First-principles data

Formula & Space group & Case & Functional & Result \\
\hline
TaNbFe & Fmmm & - & HSE06 hybrid DFT & E$_{form}$ 0.36 eV per atom \\
Sn$_2$FeBa$_3$O$_9$ & P-3m1 & -1.6% uniaxial strain along [11-20] & r2SCAN meta-GGA & mean lateral strain ε$_{lat}$ 0.535 % \\
Ge2HfZrO6 & Pm & - & HSE06 hybrid DFT & calculated E$_g$ 4.68 eV \\
Sn2PtTe6 & P-3m1 & -3.6% biaxial strain in the (10-10) plane, other dimensions held & HSE06 hybrid DFT & calculated E$_g$ 0.00 eV \\